Formula	Space group	Case	Theory	Remark	Result
FePd4Zn	P4/mmm	+3.6% shear deformation between [110] and [001]	PET-OMat-S (machine-learned potential)	not the ground state	strain-induced change in total energy 4.726 meV/atom; σ_shear 2.902 GPa
Ti3W3Al2C4	P3m1	-0.8% strain applied along the [0001] axis	MACE-MPA-0 (machine-learned potential)	-	strain-induced change in total energy 0.854 meV/atom; uniaxial stress (+ tensile, − compressive) -2.779 GPa
MnFe5Al6	P4/mmm	+3.38% shear strain between [110] and [001]	PET-OMat-S (machine-learned potential)	-	strain-induced change in total energy 5.636 meV/atom; σ_shear 4.426 GPa
Ru2IrO6	P-3m1	+1.6% biaxial strain in the (0001) plane	MACE-MPA-0 (machine-learned potential)	-	strain-induced change in total energy 5.461 meV/atom; direction-averaged in-plane stress σip (positive for tension) 5.454 GPa
MgHg5Te6	P3m1	uniaxial ε_[11-20] = +1.5%, ε⊥ = 0	r2SCAN	-	strain-induced change in total energy 1.330 meV/atom; uniaxial stress (+ tensile, − compressive) 0.828 GPa
ordered In0.25Ga0.25Al0.5P0.5Sb0.25As0.25	Cm	under biaxial strain of -3% in the (010) plane	PET-OMat-S+D3(BJ) (machine-learned potential)	-	strain-induced change in total energy 15.13 meV/atom; direction-averaged in-plane stress σip (positive for tension) -3.348 GPa
dimorphite (tetraarsenic trisulfide)	Pnma	under biaxial strain of -1% in the (001) plane	SevenNet-0+D3(BJ) (machine-learned potential)	doubtful: it relaxed to a cell whose proportions differ from the given one's by over 8%	strain-induced change in total energy 0.226 meV/atom; direction-averaged in-plane stress σip (positive for tension) -0.156 GPa
B-tantalum(V) oxide	-	under biaxial strain of +1% in the (001) plane	MACE-MPA-0+D3(BJ) (machine-learned potential)	-	strain-induced change in total energy 1.984 meV/atom; direction-averaged in-plane stress σip (positive for tension) 2.597 GPa